α-quartz SiO2 in P3221, Sn on Si's site next to a vacancy of O, charge -1, spin 1/2, about C1 symmetry, nucleus: Si with 3 O at 1.63 to 1.64 Å, 2.7 Å from the atom with the most spin by r²SCAN on HSE06 geometries => net spin on the atom (in its Voronoi cell) 0.317 electrons
m-HfO$_{2}$, Co$_{\mathrm{Hf}}$ defect, charge 0, spin 5/2, about C1 symmetry, nucleus: Co with 6 O at 1.85 to 2.14 Å, part of the defect and with the most spin by DD-PBE0 on HSE06 geometries (remark: a lower, rearranged state exists) => net spin on the atom (in its Voronoi cell) 3.179 electrons
zinc-blende GaAs, F$_{\mathrm{As}}$ defect, charge +1, spin 1/2, about Cs symmetry, nucleus: As with 4 Ga at 2.45 Å, 6.19 Å from the atom with the most spin, mean of 2 alike by HSE06 (remark: this charge is never the stable one) => net spin on the atom (in its Voronoi cell) 0.017 electrons, net s spin on the atom (in its PAW sphere) 0.002 electrons, net p spin on the atom (in its PAW sphere) 0.008 electrons
diamond cubic Si, In$_{\mathrm{Si}}$-C$_{\mathrm{i}}$, charge 0, spin 1/2, about Cs symmetry, nucleus: C with 3 Si at 1.80 to 1.83 Å, part of the defect and with the most spin by r²SCAN on HSE06 geometries (remark: sensitive to the k-mesh) => net spin on the atom (in its Voronoi cell) 0.531 electrons
sinoite (Si$_{2}$N$_{2}$O), N$_{\mathrm{O}}$-V$_{\mathrm{O}}$, charge +2, spin 1/2, about Cs symmetry, nucleus: Si with 4 N at 1.68 to 1.75 Å, 1.68 Å from the atom with the most spin, mean of 2 alike by PBEsol on HSE06 geometries => net spin on the atom (in its Voronoi cell) 0.001 electrons
β-Si$_{3}$N$_{4}$, Si$_{\mathrm{N}}$-V$_{\mathrm{N}}$, charge +1, spin 1/2, on the N site with 3 Si at a mean 1.73 Å and the N site with 3 Si at a mean 1.74 Å, about C1 symmetry, nucleus: Si with 4 N at 1.72 to 1.73 Å, 2.9 Å from the atom with the most spin by DD-PBE0 on HSE06 geometries => net spin on the atom (in its Voronoi cell) 0.011 electrons
zinc-blende SiGe in F$\bar{4}$3m, cubic, P$_{\mathrm{Ge}}$-V$_{\mathrm{Si}}$, an ordered alloy, charge -1, spin 1, about C3v symmetry, nucleus: Ge with 4 Si at 2.40 to 2.41 Å, 4.09 Å from the atom with the most spin, mean of 3 alike by r²SCAN on HSE06 geometries (remark: the ground state is unsure) => net spin on the atom (in its Voronoi cell) 0.026 electrons
wurtzite AlN in P6$_{3}$mc, hexagonal, V$_{\mathrm{N}}$-H$_{\mathrm{i}}$, charge +1, spin 1/2, about C1 symmetry, nucleus: N with 4 Al at 1.85 to 1.90 Å, 1.85 Å from the atom with the most spin, mean of 2 alike by r²SCAN on HSE06 geometries (remark: this charge is never the stable one) => net spin on the atom (in its Voronoi cell) 0.042 electrons
4H-SiC in P63mc, Cl on C's site next to a vacancy of Si, 4H polytype, charge +1, spin 1, on the hexagonal site of Si and the quasi-cubic site of C, about Cs symmetry, nucleus: Si with 4 C at 1.82 to 1.91 Å, 4.52 Å from the atom with the most spin by PBEsol on HSE06 geometries => net spin on the atom (in its Voronoi cell) 0.019 electrons
zinc-blende GaP, O$_{\mathrm{P}}$ defect, charge 0, spin 1/2, about C3v symmetry, nucleus: Ga with 3 P at 2.36 Å, with the most spin by PBEsol on HSE06 geometries => net spin on the atom (in its Voronoi cell) 0.303 electrons
diamond-cubic Ge, V$_{\mathrm{Ge}}$-V$_{\mathrm{Ge}}$, at the measured lattice, charge -3, spin 1/2, about C1 symmetry, nucleus: Ge with 3 Ge at 2.50 to 2.52 Å, 5.36 Å from the atom with the most spin by r²SCAN on HSE06 geometries (remark: probably depends on the cell's size; sensitive to the k-mesh) => net spin on the atom (in its Voronoi cell) 0.038 electrons
wurtzite GaN, Fe$_{\mathrm{i}}$ defect, charge +3, spin 5/2, about C3v symmetry, nucleus: Fe with 3 N at 1.94 Å and 6 Ga at 2.43 to 2.54 Å, part of the defect and with the most spin by PBEsol on HSE06 geometries => net spin on the atom (in its Voronoi cell) 3.457 electrons
monoclinic InGaZnO$_{4}$ in P2/m, monoclinic, F$_{\mathrm{O}}$-Li$_{\mathrm{Zn}}$, Ga and Zn ordered in rows, charge +2, spin 1, on the O site with 3 In and 1 Zn at a mean 2.12 Å, about C1 symmetry, nucleus: F with 1 Li at 2.04 Å and 3 In at 2.29 to 2.33 Å, part of the defect, 2.79 Å from the atom with the most spin by HSE06 => net spin on the atom (in its Voronoi cell) 0.007 electrons, net p spin on the atom (in its PAW sphere) 0.008 electrons
α-Al$_{2}$O$_{3}$, F$_{\mathrm{O}}$-H$_{\mathrm{i}}$, charge +1, spin 1/2, about C1 symmetry, nucleus: F with 4 Al at 1.93 to 2.20 Å and 1 H at 2.01 Å, part of the defect, 2.01 Å from the atom with the most spin by HSE06 (remark: this charge is never the stable one) => net spin on the atom (in its Voronoi cell) 0.031 electrons, net s spin on the atom (in its PAW sphere) 0.003 electrons, net p spin on the atom (in its PAW sphere) 0.023 electrons
monoclinic HfZrO$_{4}$ in Pc, monoclinic, N$_{\mathrm{O}}$ defect, polar orthorhombic phase, Hf and Zr in alternate (001) planes, charge +2, spin 1/2, on the O site with 2 Hf and 1 Zr at a mean 2.11 Å, about C1 symmetry, nucleus: Hf with 7 O at 2.07 to 2.28 Å, 3.1 Å from the atom with the most spin by DD-PBE0 on HSE06 geometries => net spin on the atom (in its Voronoi cell) 0.008 electrons